| crystal | system | theory | remark | result |
|---|---|---|---|---|
| defect complex of an oxygen vacancy and an added hydrogen atom near the a-Al$_2$O$_3$/a-InGaZn$_4$O$_7$ heterointerface | 1.0 Å into the amorphous InGaZn4O7 from interface 1 | HSE06 | one site in one model | total spin moment in charge state +1 0.00 μ_B; d$_{min}$ of the H atom (bond to Ga, q = +1) 1.602 Å; q$_{IAO}$(H), charge state +1 -0.22 e |
| missing O atom near the interface of amorphous SiO$_2$ with amorphous InGaZnO$_4$ | 2.2 Å into the amorphous InGaZnO4 from interface 2, at a site bonded to 1 Ga + 2 Zn | HSE06 | one site in one model | total spin moment in charge state +1 1 μ_B; minimum Zn–Zn distance across the vacancy (q = +1) 2.65 Å; highest Hirshfeld atomic spin density, on Zn, q = +1 0.33 μ_B |